Simulation summary

- W2ReO9 [P-3m1]: r2SCAN+rVV10 theoretical band gap 0.0 eV
- wolframite-type scandium tantalate: HSE theoretical band gap 5.8 eV
- Sn2Si4CGe5 [P1], shear strain of +3% between the [001] and [010] directions: GGA-PBE (remark: doubtful: it relaxed to a cell whose proportions differ from the given one's by over 8%) theoretical band gap 0.0 eV
- MgZnO2 [P-4m2], under 4 GPa pressure: GGA-PBEsol theoretical band gap 2.0 eV; vs experimental value: Mg0.5Zn0.5O (alloy): band gap 4.5 eV (film, metastable solid solution)
- ZrBrCl [P4/nmm]: GGA-PBE theoretical band gap 0.0 eV
- SrBaHf2O6 [P4/mmm], +1.6% biaxial strain in (110), no Poisson relaxation: PBE0@PBE theoretical band gap 6.0 eV
- KPb2PCl2 [P-6m2], under 2 GPa pressure: PBE+D3(BJ) theoretical band gap 0.2 eV
- CuAu-type InGaAs2, +3% uniaxial deformation along [110]: AM05 theoretical band gap 0.0 eV; vs experimental value: Ga0.5In0.5As (alloy, F-43m): band gap 0.72 eV (polycrystal, 300 K, direct, n = 5e16 to 2.5e18 cm-3, photoconductivity)
- α-quartz silica, uniaxial ε_[0001] = -3.6%, ε⊥ = 0: PBE+D3 theoretical band gap 5.9 eV; vs experimental value: unstrained SiO2 (quartz, P3121): band gap 9.0 eV (approximate)
- CsLiTe2 [P6_3/mmc], under 1.5 GPa pressure: DFT-LDA theoretical band gap 0.0 eV
- Pt2Ni2SiGe3 [Pm], +3% biaxial strain in (001), no Poisson relaxation: GGA-PBEsol theoretical band gap 0.0 eV
- Zr2GeSiS2 [P-4m2]: LAK theoretical band gap 0.0 eV
- hexagonal YPdAl [P-62m], -3% biaxial strain in the (11-20) plane, other dimensions held: GGA-PBE theoretical band gap 0.0 eV
- Ba2TiTaO6 [P4/mmm], on the lattice of Ba2HfTaO6: GGA-PBE theoretical band gap 0.0 eV
- BAl2NP2 [P3m1]: PBE0 (remark: doubtful: the step to a band edge, which was taken from another method's bands, may not hold here) theoretical band gap 1.4 eV
- cubic potassium hexachlorostannate: DFT-LDA theoretical band gap 1.7 eV